Calculated properties

| Formula | Space group | System | Method | Result |
|---|---|---|---|---|
| B1 hafnium mononitride | - | (110) facet, 9.5 Å film | LDA | E<sub>surf</sub> 3.20 J/m² |
| ordered InP<sub>0.6</sub>As<sub>0.4</sub> | I-4m2 | - | GGA-PBE | lattice constant a 4.279 Å; c-axis length 30.19 Å; ρ<sub>calc</sub> 4.907 g/cm3; average nearest-neighbor distance ⟨d<sub>NN</sub>⟩ 2.612 Å; separation of the closest pair of atoms 2.592 Å |